## HfTi2V6Mn3 (Immm), -3.6% biaxial strain in the (001) plane, other dimensions held
HISS results
calculated Eg: 0.00 eV

## Cs2Mg2Si2O7 (P-31m)
DFT-HSE06 results
calculated Eg: 6.21 eV

## trigonal MgCd3Se4 (No. 156)
DFT-r2SCAN results
calculated Eg: 1.45 eV

## monoclinic Pd2AuIn4 (No. 12), +3% shear strain between [010] and [001]
DFT-HSE06 results
calculated Eg: 0.00 eV

## La6BiAsO12 (R-3)
DFT-HSE06 results
calculated Eg: 3.35 eV

## orthorhombic W3Rh (No. 71), on the lattice of W3Ag
DFT-PBEsol results
calculated Eg: 0.00 eV

## cubic TiRuAl2 (No. 216), at 12 GPa
DFT (LDA) results
calculated Eg: 0.54 eV

## trigonal CsHgBiF6 (No. 143)
DD-RSH-CAM results
calculated Eg: 6.19 eV

## tetragonal ScAl2N3 (No. 119)
RS-DDH results
calculated Eg: 3.87 eV

## orthorhombic RbSc2Cl7 (No. 65)
evGW@r2SCAN results
calculated Eg: 6.55 eV

## orthorhombic Rb2K3AgO2Te (No. 25), +2% biaxial strain in the (100) plane
DD-RSH-CAM results
calculated Eg: 3.68 eV

## SnGe12Si3 (P3m1)
HISS results
calculated Eg: 0.47 eV

## Sn4Si3C (P3m1), +1.5% biaxial strain in the (0001) plane
DFT (LDA) results
calculated Eg: 0.00 eV

## w-boron nitride (No. 186)
AM05 results
calculated Eg: 5.05 eV
measured: BN (phase not stated): band gap 6.4 eV (300 K, indirect)

## rhombohedral LiCaBr3 (No. 161)
DD-PBE0 results
calculated Eg: 7.25 eV

## LaAgCdSb2 (P3m1), at 3 GPa
DFT-HSE06 results
calculated Eg: 0.47 eV